Simulation summary

Crystal, Space group, System, experiment, Theory, Remark, Result
Al2PAs, C222, "germanium on the arsenic site (GeAs) (site 1 of 2), 1 in 12", -, r2SCAN, -, substitution energy 2.4 eV
Li2SnO3, Cmc21, -, "Li2SnO3 (β, C2/c): density 4.98 g/cm³ (single crystal, X-ray density, X-ray diffraction)", PBEsol, -, lattice constant a 10.05 Å; lattice constant b 5.601 Å; lattice constant c 5.088 Å; density 4.186 g/cm³; mean distance to the nearest neighbour 1.943 Å; mean distance from O to its 4 nearest neighbours 1.986 Å
CoRh2Mo, I4/mmm, "(100) surface, 5.6 Å film", -, HSE06, doubtful: it includes the strain energy of another functional's geometry, surface energy 2.8 J/m²
Al5NiCuRu3, Pm, -, -, PBEsol, -, density of states within about 0.4 eV of the Fermi level 0.293 states/eV per atom
MnCsCl3, R3m, "copper on the manganese site (CuMn) (site 2 of 3), 1 in 6", -, BEEF-vdW, -, net spin moment of the cell 5.949 μB; largest spin moment on one atom 4.472 μB
GaAg2Y8, -, "slab model of the (100) surface, about 8 Å thick (on the ordered crystal's own axes), with Li for the outermost Ag", -, LDA, -, density of states within about 0.2 eV of the Fermi level 1.358 states/eV per atom
In2Ti6O, Fm-3m, "(111) surface, 19.1 Å film", -, r2SCAN+rVV10, -, surface energy 2.3 J/m²
CoIrTiGe, I-4m2, "(100) surface, 9.6 Å film", -, HISS, doubtful, work function 4.1 eV